Simulation summary

We ran WC on a neutral Au-on-Zn antisite in Zr3RhNiAuZn3 in #143 (relative to the pure elements, supercell of 27 atoms) (remark: doubtful: it includes the strain energy of another functional's geometry) and found that its defect formation energy is -0.13 eV.
When a neutral Sc-on-Sn antisite in YScSn in P4/nmm (24-atom cell, from the pure elements) is calculated with GGA-PBEsol, the defect formation energy is 3.11 eV.
We ran TM on the (11-20) surface of SrMgPt2Si2 in P-3m1 (8.5 Å film) (remark: doubtful) and found that its DOS near E_F (about ±0.2 eV) is 0.255 states/eV per atom.
When Zn at the Tl position in thallium copper nickel fluoride (Tl2CuNiF6) in #123 (1 out of 6) is calculated with r²SCAN (remark: not the ground state), the DOS near E_F (about ±0.4 eV) is 0.083 states/eV per atom, the spin polarization near E_F is -98.13 %, the total spin moment per cell is 8 μB and the largest atomic spin magnetic moment is 1.763 μB.